Q: What does optB88-vdW//rev-vdW-DF2 give for C2H2 adsorbed on Al/Rh-terminated RhAl(110) (remark: the same calculation in rev-vdW-DF2 missed its lab check on binding energies)?
A: The ΔG_ads (harmonic approximation, 200 °C, 10 Pa) is -0.99 eV, the ΔG_ads (harmonic approximation, 300 °C, 10 Pa) is -0.73 eV and the ΔG_ads (harmonic approximation, 400 °C, 10 Pa) is -0.47 eV.

Task: estimate the RPBE//rev-vdW-DF2 result for HCN/NbSi2(10-12) (Si-terminated) (remark: the same calculation in rev-vdW-DF2 missed its lab check on binding energies).
Answer: ΔG_ads (harmonic approximation, 200 °C, 10 Pa) -0.05 eV, ΔG_ads (harmonic approximation, 300 °C, 10 Pa) 0.21 eV and ΔG_ads (harmonic approximation, 400 °C, 10 Pa) 0.48 eV

Q: What does r2SCAN+rVV10//rev-vdW-DF2 give for SiI3N(C(CH3)(NCH3))(CH3) adsorbed on Si-terminated IrSi(011) (axes b < a < c) (remark: the same calculation in rev-vdW-DF2 missed its lab check on binding energies; a lower, chelated state may have been missed)?
A: The ΔG_ads (harmonic approximation, 200 °C, 10 Pa) is -0.10 eV, the ΔG_ads (harmonic approximation, 300 °C, 10 Pa) is 0.24 eV and the ΔG_ads (harmonic approximation, 400 °C, 10 Pa) is 0.57 eV.

Q: What does optB88-vdW//rev-vdW-DF2 give for BHCl2 adsorbed on the Rh(211) surface (remark: the same calculation in rev-vdW-DF2 missed its lab check on binding energies; some starts fell apart, so it may be short-lived)?
A: The ΔG_ads (harmonic approximation, 200 °C, 10 Pa) is -0.72 eV, the ΔG_ads (harmonic approximation, 300 °C, 10 Pa) is -0.46 eV and the ΔG_ads (harmonic approximation, 400 °C, 10 Pa) is -0.21 eV.

Task: estimate the optB88-vdW//rev-vdW-DF2 result for AlCl3 adsorbed on an aluminum-terminated γ-TiAl(110) slab (remark: the same calculation in rev-vdW-DF2 missed its lab check on binding energies).
Answer: ΔG_ads (harmonic approximation, 200 °C, 10 Pa) -0.74 eV, ΔG_ads (harmonic approximation, 300 °C, 10 Pa) -0.49 eV and ΔG_ads (harmonic approximation, 400 °C, 10 Pa) -0.25 eV

Q: What does r2SCAN+rVV10//rev-vdW-DF2 give for Zn(C2H5)(dmap) adsorbed on Cu(111) (dmap: 1-dimethylamino-2-propoxide) (remark: the same calculation in rev-vdW-DF2 missed its lab check on binding energies)?
A: The ΔG_ads (harmonic approximation, 200 °C, 10 Pa) is -0.60 eV, the ΔG_ads (harmonic approximation, 300 °C, 10 Pa) is -0.32 eV and the ΔG_ads (harmonic approximation, 400 °C, 10 Pa) is -0.04 eV.

Task: estimate the RPBE//rev-vdW-DF2 result for atomic Cl adsorbed on Si-terminated MnP-type RhSi(011) (axes b < a < c) (remark: the same calculation in rev-vdW-DF2 missed its lab check on binding energies).
Answer: ΔG_ads (harmonic approximation, 200 °C, 10 Pa) -2.32 eV, ΔG_ads (harmonic approximation, 300 °C, 10 Pa) -2.12 eV and ΔG_ads (harmonic approximation, 400 °C, 10 Pa) -1.92 eV

Task: estimate the r2SCAN+rVV10//rev-vdW-DF2 result for CF3CHO adsorbed on the Ru(0001) surface (remark: the same calculation in rev-vdW-DF2 missed its lab check on binding energies).
Answer: ΔG_ads (harmonic approximation, 200 °C, 10 Pa) -0.53 eV, ΔG_ads (harmonic approximation, 300 °C, 10 Pa) -0.25 eV and ΔG_ads (harmonic approximation, 400 °C, 10 Pa) 0.04 eV

Q: What does r2SCAN+rVV10//rev-vdW-DF2 give for MoOBr2/Mo3Si(110) (Si-terminated) (remark: the same calculation in rev-vdW-DF2 missed its lab check on binding energies)?
A: The ΔG_ads (harmonic approximation, 200 °C, 10 Pa) is -2.61 eV, the ΔG_ads (harmonic approximation, 300 °C, 10 Pa) is -2.31 eV and the ΔG_ads (harmonic approximation, 400 °C, 10 Pa) is -2.01 eV.

Q: What does rev-vdW-DF2 give for SiCl2I2 adspecies on the Si termination of C54 TiSi2(111) (remark: this method missed its lab check on binding energies)?
A: The ΔG_ads (harmonic approximation, 200 °C, 10 Pa) is 0.72 eV, the ΔG_ads (harmonic approximation, 300 °C, 10 Pa) is 0.99 eV and the ΔG_ads (harmonic approximation, 400 °C, 10 Pa) is 1.24 eV.

Q: What does optB88-vdW//rev-vdW-DF2 give for BI3 adsorbed on Mo(110) (remark: the same calculation in rev-vdW-DF2 missed its lab check on binding energies; some starts fell apart, so it may be short-lived)?
A: The ΔG_ads (harmonic approximation, 200 °C, 10 Pa) is -0.20 eV, the ΔG_ads (harmonic approximation, 300 °C, 10 Pa) is 0.06 eV and the ΔG_ads (harmonic approximation, 400 °C, 10 Pa) is 0.31 eV.

Task: estimate the r2SCAN+rVV10//rev-vdW-DF2 result for CH3CH2CH2CH3 adsorbed on Ni/Si-terminated NiSi(111) (remark: the same calculation in rev-vdW-DF2 missed its lab check on binding energies).
Answer: ΔG_ads (harmonic approximation, 200 °C, 10 Pa) 0.68 eV, ΔG_ads (harmonic approximation, 300 °C, 10 Pa) 0.90 eV and ΔG_ads (harmonic approximation, 400 °C, 10 Pa) 1.11 eV

Task: estimate the rev-vdW-DF2 result for CH3CH(CH3)OH adsorbed on W(110) (remark: this method missed its lab check on binding energies).
Answer: ΔG_ads (harmonic approximation, 200 °C, 10 Pa) 0.19 eV, ΔG_ads (harmonic approximation, 300 °C, 10 Pa) 0.44 eV and ΔG_ads (harmonic approximation, 400 °C, 10 Pa) 0.68 eV

Q: What does r2SCAN+rVV10//rev-vdW-DF2 give for NH3 on Al/Ir-terminated IrAl(110) (remark: the same calculation in rev-vdW-DF2 missed its lab check on binding energies)?
A: The ΔG_ads (harmonic approximation, 200 °C, 10 Pa) is 0.04 eV, the ΔG_ads (harmonic approximation, 300 °C, 10 Pa) is 0.26 eV and the ΔG_ads (harmonic approximation, 400 °C, 10 Pa) is 0.48 eV.

Q: What does rev-vdW-DF2 give for SiBr2 bound to the Si-terminated (210) face of TiSi (unit cell with b < c < a) (remark: this method missed its lab check on binding energies)?
A: The ΔG_ads (harmonic approximation, 200 °C, 10 Pa) is -1.38 eV, the ΔG_ads (harmonic approximation, 300 °C, 10 Pa) is -1.12 eV and the ΔG_ads (harmonic approximation, 400 °C, 10 Pa) is -0.86 eV.

Q: What does optB88-vdW//rev-vdW-DF2 give for Ru(Me-amd)2(CO)2 adsorbed on Al-terminated RuAl(100) (Me-amd: N,N'-dimethylacetamidinate) (remark: the same calculation in rev-vdW-DF2 missed its lab check on binding energies)?
A: The ΔG_ads (harmonic approximation, 200 °C, 10 Pa) is -0.66 eV, the ΔG_ads (harmonic approximation, 300 °C, 10 Pa) is -0.29 eV and the ΔG_ads (harmonic approximation, 400 °C, 10 Pa) is 0.08 eV.